Compound, System, Theory, Remark, Transition state energy with respect to the separated reactants [eV]
non-crystalline SiO2 with 4.1 F atoms per square nanometre, "etch step (*O)SiF3 + Cl(g) → *O• + SiClF3(g) (Cl• breaking the last Si-O back bond, from the Si side; once the site has reacted with 2 HF), starting geometry around one Si atom: Si-F bonds of 1.56, 1.57 and 1.57 Å, Si-O bond of 1.60 Å, in a cell of 1.45 nm²", RPBE//r²SCAN+rVV10, "r2SCAN+rVV10 missed its lab check on barriers; one patch of a glass that a learned potential made; one site of one small amorphous model; semilocal DFT tends to lower or remove radicals' barriers; the surface is metastable, as it has a lower form; without the halogen atom's spin-orbit coupling", 1.39